Simulation summary

strontium- and zirconium-codoped wurtzite AlN, with 12.5% and 12.5% of cation sites occupied, respectively, σ = 0, Al36Sr6Zr6N48 SQS (one configuration), lowest path found for P reversal of 48 f.u., no constraint on the path; LDA (remark: not checked against measurements); ferroelectric switching barrier 47.1 meV per formula unit